Simulation summary

the reactant complex of the gas-phase ligand exchange SiH3N(CH3)2 + AlH3 → SiH4 + AlH2(N(CH3)2) (singlet state) was studied in ωB97M-V//ωB97X-D3(BJ) (remark: not checked against measurements), where its relative enthalpy ΔH at 298 K (isolated reactants taken as zero) equals -113.0 kJ mol⁻¹.
the product complex of the gas-phase reaction SiCl3(CH2CH2CH3) + Si(OH)3(Si(OH)3) → Si(OH)3(SiCl2(CH2CH2CH3)) + SiCl(OH)3 (singlet; second reactant: a molecular model of an oxygen vacancy, which is an Si-Si bond; surface modeled: silica) was studied in r2SCAN-D4//ωB97X-D3(BJ) (remark: not checked against measurements), where its relative enthalpy ΔH at 298 K (isolated reactants taken as zero) equals -70.3 kJ mol⁻¹.
the entrance-channel complex of the gas-phase MoF₆ + AlH(CH₃)₂ → MoHF₅ + Al(CH₃)₂F exchange reaction (singlet state) was studied in PBE0-D3(BJ)//ωB97X-D3(BJ) (remark: not checked against measurements), where its relative enthalpy ΔH at 298 K (isolated reactants taken as zero) equals -19.8 kJ mol⁻¹.
Within PW6B95-D3(BJ)//ωB97X-D3(BJ), an intermediate of the gas-phase ligand exchange HfI4 + Al(CH3)2Cl → HfClI3 + Al(CH3)2I (singlet, with both the old and the new bonds) (remark: not checked against measurements) is found to have a relative enthalpy ΔH at 298 K (isolated reactants taken as zero) of -79.7 kJ mol⁻¹.
Within ωB97M-V//ωB97X-D3(BJ), an intermediate of the gas-phase ligand exchange BF3 + AlCl3 → BClF2 + AlCl2F (singlet, with both the old and the new bonds) (remark: not checked against measurements) is found to have a relative enthalpy ΔH at 298 K (isolated reactants taken as zero) of -39.2 kJ mol⁻¹.
the reactant complex of the gas-phase ligand exchange MoH2Cp2 + AlCl3 → MoH2CpCl + AlCpCl2 (singlet state) was studied in PBE0-D3(BJ)//ωB97X-D3(BJ) (remark: not checked against measurements), where its relative enthalpy ΔH at 298 K (isolated reactants taken as zero) equals -149.1 kJ mol⁻¹.
a ligand-transfer intermediate in the gas-phase reaction NbF₅ + AlH₃ → NbHF₄ + AlH₂F (in the singlet state, with the new bonds and those yet to be cleaved) was studied in r2SCAN-D4//ωB97X-D3(BJ) (remark: not checked against measurements), where its relative enthalpy ΔH at 298 K (isolated reactants taken as zero) equals -126.6 kJ mol⁻¹.
Within r2SCAN-D4//ωB97X-D3(BJ), a ligand-transfer intermediate in the gas-phase reaction Al(CH₃)₃ + BH₃ → AlH(CH₃)₂ + BH₂CH₃ (in the singlet state, with the new bonds and those yet to be cleaved) (remark: not checked against measurements) is found to have a relative enthalpy ΔH at 298 K (isolated reactants taken as zero) of -150.2 kJ mol⁻¹.
Within PBE0-D3(BJ)//ωB97X-D3(BJ), the reactant-side complex (gas-phase oxidative addition, RhCl(PF₃) + SiH₂Cl₂ → Rh(SiH₂Cl)Cl₂(PF₃)) (total spin 1) (remark: not checked against measurements) is found to have a relative enthalpy ΔH at 298 K (isolated reactants taken as zero) of -72.1 kJ mol⁻¹.
Within PW6B95-D3(BJ)//ωB97X-D3(BJ), the pre-reaction adduct in the vapor-phase ligand substitution TaBr₅ + SiH₃N(CH₃)₂ → Ta(N(CH₃)₂)Br₄ + SiH₃Br (singlet state) (remark: not checked against measurements) is found to have a relative enthalpy ΔH at 298 K (isolated reactants taken as zero) of -75.1 kJ mol⁻¹.
Within r2SCAN-D4//ωB97X-D3(BJ), the reactant complex of the gas-phase oxidative addition Rh(MeCp) + HI → RhH(MeCp)I (triplet) (remark: not checked against measurements) is found to have a relative enthalpy ΔH at 298 K (isolated reactants taken as zero) of -98.4 kJ mol⁻¹.
an intermediate of the gas-phase ligand exchange Ru(MeCp)2 + AlH3 → RuH(MeCp) + AlH2(MeCp) (in the singlet state, with the new bonds and those yet to be cleaved) was studied in r2SCAN-D4//ωB97X-D3(BJ) (remark: not checked against measurements), where its relative enthalpy ΔH at 298 K (isolated reactants taken as zero) equals -40.5 kJ mol⁻¹.
the product complex of the gas-phase silylation Ru(CH3)Cp(CO)2 + SiH4 → Ru(SiH3)(CH3)(CO)2 + CpH (singlet state) was studied in ωB97M-V//ωB97X-D3(BJ) (remark: not checked against measurements), where its relative enthalpy ΔH at 298 K (isolated reactants taken as zero) equals 46.3 kJ mol⁻¹.
the encounter complex in the gas-phase protolytic reaction of RhCl(PF₃)₂ with CH₃OH yielding Rh(CH₃O)(PF₃)₂ and HCl (singlet state) was studied in PW6B95-D3(BJ)//ωB97X-D3(BJ) (remark: not checked against measurements), where its relative enthalpy ΔH at 298 K (isolated reactants taken as zero) equals -106.4 kJ mol⁻¹.
the product complex of the gas-phase protolysis Mo(CH2CHCH2)Cp(CO)2 + HI → Mo(CH2CHCH2)I(CO)2 + CpH (singlet state) was studied in PW6B95-D3(BJ)//ωB97X-D3(BJ) (remark: not checked against measurements), where its relative enthalpy ΔH at 298 K (isolated reactants taken as zero) equals 9.1 kJ mol⁻¹.
the pre-reaction complex of the gas-phase reaction WCl₅ + Si(OCH₃)(OSiH₃)₃ → W(CH₃O)Cl₄ + SiCl(OSiH₃)₃ (doublet; second reactant: a molecular model of a methoxy group; surface modeled: silica) was studied in ωB97M-V//ωB97X-D3(BJ) (remark: not checked against measurements; strong spin-orbit coupling is left out), where its relative enthalpy ΔH at 298 K (isolated reactants taken as zero) equals -80.2 kJ mol⁻¹.
the reactant complex of the gas-phase insertion SiH4 + GeH2 → GeH3SiH3 (singlet) was studied in ωB97M-V//ωB97X-D3(BJ) (remark: not checked against measurements), where its relative enthalpy ΔH at 298 K (isolated reactants taken as zero) equals -31.3 kJ mol⁻¹.
Within r2SCAN-D4//ωB97X-D3(BJ), a ligand-transfer intermediate in the gas-phase reaction WF₆ + TiCl₄ → WClF₅ + TiCl₃F (in the singlet state, with the new bonds and those yet to be cleaved) (remark: not checked against measurements) is found to have a relative enthalpy ΔH at 298 K (isolated reactants taken as zero) of 49.0 kJ mol⁻¹.
the reactant complex of the gas-phase oxygen transfer Ir(acac) + N2O → IrO(acac) + N2 (singlet; acac: acetylacetonate) was studied in ωB97M-V//ωB97X-D3(BJ) (remark: not checked against measurements; strong spin-orbit coupling is left out), where its relative enthalpy ΔH at 298 K (isolated reactants taken as zero) equals -130.2 kJ mol⁻¹.
Within PBE0-D3(BJ)//ωB97X-D3(BJ), an intermediate of the gas-phase ligand exchange Ir(acac)(CO)2 + BCl3 → IrCl(CO)2 + BCl2OC(CH3)(CHC(CH3)(O)) (singlet, with both the old and the new bonds; acac: acetylacetonate) (remark: not checked against measurements) is found to have a relative enthalpy ΔH at 298 K (isolated reactants taken as zero) of -16.0 kJ mol⁻¹.
Within ωB97M-V//ωB97X-D3(BJ), the reactant complex of the gas-phase ligand exchange SiH3N(CH3)2 + Al(C2H5)3 → SiH3CH2CH3 + Al(N(CH3)2)(C2H5)2 (singlet state) (remark: not checked against measurements) is found to have a relative enthalpy ΔH at 298 K (isolated reactants taken as zero) of -95.8 kJ mol⁻¹.
the reactant complex of the gas-phase protolysis MoO2Br2 + (CH3)3CNH2 → MoO2((CH3)3CNH)Br + HBr (singlet state) was studied in PBE0-D3(BJ)//ωB97X-D3(BJ) (remark: not checked against measurements), where its relative enthalpy ΔH at 298 K (isolated reactants taken as zero) equals -81.2 kJ mol⁻¹.
the AlH(CH₃)Cl···SiCl₃CH₃ product complex formed by gas-phase ligand exchange between AlH(CH₃)₂ and SiCl₄ (singlet state) was studied in ωB97M-V//ωB97X-D3(BJ) (remark: not checked against measurements), where its relative enthalpy ΔH at 298 K (isolated reactants taken as zero) equals -131.1 kJ mol⁻¹.
an intermediate of the gas-phase oxidative addition Ru(Me-amd)2(CO) + H2 → RuH2(Me-amd)2(CO) (singlet, with both the old and the new bonds; Me-amd: N,N'-dimethylacetamidinate) was studied in PBE0-D3(BJ)//ωB97X-D3(BJ) (remark: not checked against measurements), where its relative enthalpy ΔH at 298 K (isolated reactants taken as zero) equals -61.2 kJ mol⁻¹.
Within r2SCAN-D4//ωB97X-D3(BJ), the pre-reactive complex of the abstraction AlH(CH₃)₂ + OH → AlH(CH₂)(CH₃) + H₂O in the gas phase (multiplicity = 2) (remark: not checked against measurements) is found to have a relative enthalpy ΔH at 298 K (isolated reactants taken as zero) of -236.9 kJ mol⁻¹.
Within ωB97M-V//ωB97X-D3(BJ), the reactant complex of the gas-phase reaction Al(CH3CH(CH3)O)(CH3)2 + HOSiH2OSiH2OH → Al(OSiH2OSiH2OH)(CH3CH(CH3)O)(CH3) + CH4 (singlet; path: direct proton transfer from the second OH; second reactant: a molecular model of a pair of neighbouring silanols; surface modeled: silica) (remark: not checked against measurements) is found to have a relative enthalpy ΔH at 298 K (isolated reactants taken as zero) of -121.6 kJ mol⁻¹.
Within PW6B95-D3(BJ)//ωB97X-D3(BJ), the AlH(C₂H₅)₂···CH₃CH₂SiH₂SiH₃ product complex formed by gas-phase ligand exchange between Al(C₂H₅)₃ and Si₂H₆ (singlet state) (remark: not checked against measurements) is found to have a relative enthalpy ΔH at 298 K (isolated reactants taken as zero) of -38.4 kJ mol⁻¹.
the reactant complex of the gas-phase reaction HfCp2Cl2 + HOSiH2OSiH2OH → Hf(OSiH2OSiH2OH)CpCl2 + CpH (singlet; path: direct proton transfer from the second OH; second reactant: a molecular model of a pair of neighbouring silanols; surface modeled: silica) was studied in PW6B95-D3(BJ)//ωB97X-D3(BJ) (remark: not checked against measurements), where its relative enthalpy ΔH at 298 K (isolated reactants taken as zero) equals -47.4 kJ mol⁻¹.
Within PBE0-D3(BJ)//ωB97X-D3(BJ), the reactant complex of the gas-phase abstraction Ir(acac)(CO)2 + OH → Ir(CH3C(O)CHC(CH2)O)(CO)2 + H2O (doublet; acac: acetylacetonate) (remark: not checked against measurements) is found to have a relative enthalpy ΔH at 298 K (isolated reactants taken as zero) of -98.9 kJ mol⁻¹.
the exit-channel complex of the gas-phase MoBr₄ + Si₂H₆ → Mo(SiH₃)Br₃ + SiH₃Br silylation (total spin 1) was studied in PW6B95-D3(BJ)//ωB97X-D3(BJ) (remark: not checked against measurements), where its relative enthalpy ΔH at 298 K (isolated reactants taken as zero) equals -12.6 kJ mol⁻¹.
Within r2SCAN-D4//ωB97X-D3(BJ), the reactant complex of the gas-phase protolysis Ru(EtCp)(dmpd) + HCOOH → Ru(EtCp)(HCOO) + Hdmpd (singlet; Hdmpd: 2,4-dimethyl-1,3-pentadiene, dmpd: 2,4-dimethylpentadienyl) (remark: not checked against measurements) is found to have a relative enthalpy ΔH at 298 K (isolated reactants taken as zero) of -39.5 kJ mol⁻¹.
Within PW6B95-D3(BJ)//ωB97X-D3(BJ), the reactant complex of the gas-phase oxidative addition RhCp(CO) + CH3CH2I → Rh(C2H5)CpI(CO) (singlet state) (remark: not checked against measurements) is found to have a relative enthalpy ΔH at 298 K (isolated reactants taken as zero) of -119.5 kJ mol⁻¹.